Simulation summary

At the PBE+D3(BJ) level, an ultrathin sheet of rhombohedral InSbSeTe2 (space group No. 160) (2 ML) (remark: doubtful) shows an electron affinity of 5.15 eV. According to DFT-PBE, orthorhombic Al2Ce2GeSi(010) (space group No. 44) (d_slab = 4.2 Å) has an electron work function of 3.21 eV. According to DFT-PBEsol, a film with its surfaces parallel to the (0001) planes of Te (thickness of about 12 Å, with substitution of the outermost Te by Se) has a mean NN distance of 2.937 angstrom, a thickness excluding van der Waals radii of 9.070 angstrom and a minimum distance d_min from a substitution site to any atom in the rest of the slab of 2.878 angstrom. According to DFT-PBEsol, monoclinic Al3SiSnY2(010) (space group No. 8) (d_slab = 4.1 Å) has a surface energy of 1.25 J/m^2. At the RPBE+D3 level, a (10-10) film of AuCuSn2 (about 7 Å thick, with Sb for the outermost Sn) shows an electron work function of 4.80 eV. At the DFT (LDA) level, the v_W^0 defect in hexagonal NbS2Se2W (space group No. 187) (supercell size: 24 atoms, reference: pure elements) (remark: doubtful: it includes the strain energy of another functional's geometry) shows an E_f of 6.22 eV. According to PBE+D3(BJ), a sheet of TiMoS4 (space group Cm) (1 layer) has a mean NN distance of 2.404 angstrom, a thickness excluding van der Waals radii of 3.087 angstrom, a cell length a of 3.200 angstrom and a unit cell dimension b of 5.638 angstrom. At the DFT-r2SCAN level, monoclinic AgAuNi2(010) (space group No. 12) (d_slab = 8.3 Å) shows a net spin moment of 0.32 μB per atom. At the DFT (LDA) level, trigonal Co2NiSi6(11-20) (space group No. 164) (d_slab = 5.7 Å) shows a calculated band-gap energy of 0.00 eV. According to DFT-PBE, the Sc_Ti defect in tetragonal Fe2TiV (space group No. 123) (biaxial ε_∥ = +1% on (001), 25% Sc) (remark: doubtful) has a DOS within ~0.4 eV of E_F of 0.830 states/eV per atom and a spin polarization near the Fermi level of 36.70 %. At the PBE+D3(BJ) level, cubic AsB(110) (d_slab = 10.2 Å) shows an electron affinity of 4.64 eV. According to PBE0, Cu substituting for Mg (site 2 of 2) in Mg4ZnO5 (space group C2/m) (1 in 20) has a calculated occupied-unoccupied gap of 4.191 eV, a net spin magnetization integrated over the cell of 1 Bohr magnetons and a maximum spin magnetic moment on a single atom of 0.757 Bohr magnetons. According to DFT-r2SCAN, GeSi9 (space group Cm) has a cell length a of 6.686 angstrom, a unit cell dimension b of 3.860 angstrom and a cell parameter along the c axis of 15.91 angstrom. At the DFT-r2SCAN level, a neutral Ga vacancy in GaAl3As3Sb (space group R3m) (32-atom cell) shows a mean outward relaxation of the nearest neighbours around the defect of -0.214 angstrom and a largest displacement of a host atom of 0.613 angstrom. According to DFT-PBE, baddeleyite-type HfO2(010) (d_slab = 5.2 Å) has an ionisation energy of 3.67 eV. According to DFT-PBEsol, the v_S^0 defect (6-fold site) in rhombohedral AgCrS2 (space group No. 160) (28-atom simulation cell, -2% equibiaxial strain parallel to (0001)) has a net spin magnetization integrated over the cell of 21 Bohr magnetons and a maximum spin magnetic moment on a single atom of 2.621 Bohr magnetons.